DFT results

Calculations on the hydrogen-containing Σ = 7 (321)[1̄11] symmetrical tilt boundary in body-centred cubic Mo (interstitial segregant, 1.08 atoms/nm² of boundary) with r2SCAN yield a shortest H-Mo contact of 1.93 angstrom, a H solute Bader net charge of -0.50 e and a grain boundary expansion relative to the clean boundary, measured along the boundary normal of 0.02 angstrom. With r²SCAN+rVV10 in VASP, we obtain for SF₄ adsorbed on hydroxylated m-HfO₂(1̄11), 2.3 terminal + 2.3 bridging OH nm⁻² (not dissociated, surface concentration 0.76E14 cm-2) (remark: not checked against measurements; partly dissociated, with a bond stretched by over 18%; at best metastable, as a reacted form is lower in r2SCAN+rVV10) an E_ads (negative for stable adsorption) of -1.31 eV. With PBE0-D3(BJ)//ωB97X-D3(BJ), we obtain for the gas-phase dissociative electron attachment e⁻ + AlMe2(acac) → AlMe2 + acac⁻ (acac: acetylacetonato) (remark: not checked against measurements) a minimum energy thermochemically required for the reaction at 0 K of 3.05 eV. With HSE06-D3(BJ)//r²SCAN+rVV10, we obtain for the etch step (*Si)2SiCl2 + HCl(g) → (*Si)SiCl3 + *SiH (HCl breaking the Si-Si back bond; once the site has reacted with 1 HCl) on dimer-reconstructed Si(100)-(2×1) surface with each dimer atom capped by one Cl (1.18 nm² supercell) (remark: r2SCAN+rVV10 missed its lab check on barriers; includes the strain of a crowded layer) an E_a from the adsorbed state of 1.87 eV, a ΔE_TS (relative to the separated reactants) of 1.68 eV, an activation barrier in the reverse direction of 2.15 eV and an overall barrier height, max(E_j − E_i) for state j after state i of 1.87 eV. Calculations on the surface reaction AlH₂F_ads → AlH₂_ads + F_ads on single-crystal W(110) with RPBE//rev-vdW-DF2 (remark: this method puts whole depositions too far uphill) yield a reaction energy with each species adsorbed separately of 1.14 eV. Calculations on the point defect As_{Al} in sapphire (aluminum(III) oxide) (charge -3, spin 1/2, about C1 symmetry, nucleus: O with 3 Al at 1.77 to 1.84 Å, 2.35 Å from the atom with the most spin) with HSE06 (remark: this charge is never the stable one) yield a ¹⁷O principal hyperfine coupling constant (smallest in magnitude) of -83.4 MHz, an oxygen-17 hyperfine interaction tensor eigenvalue with the middle absolute value of -83.6 MHz, a ¹⁷O principal hyperfine coupling constant (largest in magnitude) of -129 MHz and a core-polarization contribution to the ¹⁷O isotropic hyperfine coupling constant of 11.1 MHz. With r2SCAN, we obtain for a threefold-coordinated Si atom with one dangling bond and three Si neighbours, near the interface between Al₂O₃ and Si(001) (depth 0.6 Å in the Si, lower (001) face against Al₂O₃, interface 2) (remark: one site in one model; the same calculation in HSE06 failed its lab check) a (0/-1) charge transition level above the Si VBM of 0.50 eV. With r2SCAN, we obtain for the (413) twin boundary in WSi₂ with the C11b structure (remark: not checked against measurements) a W_sep (work of separation) of 3.23 J/m2. Calculations on an O atom (bonded to 4 Zn; 2.97 Å from the defect) at interstitial H (charge +1; as a hydroxyl; nearest metals Zn at 2.4 Å, Zn at 2.6 Å, Zn at 2.6 Å, Zn at 3.0 Å and Ga at 3.0 Å) in Ga-Zn-O in the amorphous phase (Ga:Zn at. ratio 1:5) with r2SCAN (remark: not checked against measurements; a learned potential made the glass; without the cell's charged background, about 0.2 eV higher per unit of positive charge; with the core hole its sign may differ) yield an initial-state contribution to the O 1s binding energy shift from the average over O atoms in the defect-free film of 0.41 eV and an initial-state O 1s core-level binding energy shift relative to the same atom in the defect-free structure of 0.24 eV. Calculations on the reaction [Pd(C₆H₅N₃)(H₂O)₃]²⁺ ⇌ [Pd(C₆H₄N₃)(H₂O)₃]⁺ + H⁺ in aqueous solution (ligand, in any protonation state: benzotriazole) with ωB97M-V/SMD//B3LYP-D4 with 12 explicit outer waters plus a DLPNO-CCSD(T) correction found without them (remark: the same calculation in ωB97M-V/SMD missed its lab check; the method's mean absolute error on like measurements is 1.9 log units) yield an acid ionization constant (pK_a) at 25 °C of 2.8. Calculations on polar orthorhombic (Pca21) Hf0.5Zr0.5O2 with Gd on 6.25% of the cation sites and compensating vacancies on 1.56% of the O sites (clamped to the polar phase's (001) plane at -1% biaxial strain, in its own lowest orientation, one quasi-random Hf15Zr15Gd2O63 cell) with PBEsol (remark: not checked against measurements) yield an energy relative to the polar orthorhombic Pca2_1 film of 0.0 meV per formula unit. Calculations on the conversion of Al(N(CH₃)₂)2* and CoCl₂* into Al(N(CH₃)₂)2Cl* and CoCl* on aluminum/cobalt-terminated CoAl(110) with harmonic transition-state theory on RPBE//rev-vdW-DF2 (remark: the program warned about an electronic state) yield a log₁₀(k_−1/s⁻¹), reverse step, per site with θ = 1 for each reacting adsorbate, T = 300 °C of 2.0. With rev-vdW-DF2, we obtain for Si-terminated IrSi(011) bearing a CHC adlayer (axes b < a < c) (supercell area of 1.57 nm²) a φ (coverage 0.6 nm⁻²) of 4.80 eV, a Bader net charge per adsorbed species (mean) at 0.6/nm² of -1.63 e, a φ (coverage 2.5 nm⁻²) of 4.33 eV, a Bader net charge per adsorbed species (mean) at 2.5/nm² of -1.69 e, a φ (coverage 10.2 nm⁻²) of 3.65 eV and a Bader net charge per adsorbed species (mean) at 10.2/nm² of -0.55 e. Calculations on the gas-phase ligand exchange TiI4 + AlH(CH3)2 → TiHI3 + Al(CH3)2I with collision-limit rate theory on CCSD(T)//ωB97X-D3(BJ) (remark: not checked against measurements; no saddle was found, and the real rate may be far lower) yield an upper-bound log₁₀[k_∞(100 °C)/(cm³ molec⁻¹ s⁻¹)] of -10.9, an upper-bound log₁₀[k_∞(200 °C)/(cm³ molec⁻¹ s⁻¹)] of -10.3, an upper-bound log₁₀[k_∞(300 °C)/(cm³ molec⁻¹ s⁻¹)] of -9.9 and an upper-bound log₁₀[k_∞(400 °C)/(cm³ molec⁻¹ s⁻¹)] of -9.7. With r²SCAN+rVV10//rev-vdW-DF2, we obtain for the surface reaction CH₃CH₂OH_ads → CH₃CHOH_ads + H_ads on single-crystal Ir(111) (remark: the same calculation in rev-vdW-DF2 missed its lab check) an activation barrier relative to the adsorbed reactant of 0.70 eV and a transition-state energy referenced to the vapor-phase reactant of -0.30 eV. With LAK with a full core hole on r²SCAN geometries, we obtain for an O atom (neighbours Ga at 1.88 Å (which has 4 O), Ga at 1.89 Å (3 O), Ga at 1.92 Å (4 O); 3.01 Å from the defect) at an O vacancy (charge 0; the missing O was bonded to 1 In and 2 Ga; nearest metals Ga at 1.7 Å, In at 1.9 Å, Ga at 2.4 Å, In at 3.3 Å and Ga at 3.4 Å) in amorphous InGaZnO4 (cooled at 3 K/ps) (1 eV broadening, energy scale calibrated to ZnO's measured peak) (remark: such values missed their lab check; a learned potential made the glass) an oxygen K-edge photoabsorption onset (defined by σ reaching 0.25 Mb) of 532.46 eV, an O K-edge XAS intensity-weighted average energy (IWAE, 528–548 eV) of 538.87 eV, an O K-edge XAS peak position (1st of 3 peaks) of 535.7 eV, a photon energy of O K-edge absorption peak 2 of 3 of 537.5 eV and an energy of the 3rd of 3 peaks in the O K-edge XAS spectrum of 538.9 eV.